PBEsol run on HfTiN (space group No. 65), -2% uniaxial strain along [010] finished: near-Fermi-level density of states (DOS, window half-width ≈ 0.2 eV) = 0.451 states/eV per atom, energy difference ΔE with respect to the unstrained lattice = 6.659 meV per atom, uniaxial normal stress (compression negative) = -7.944 GPa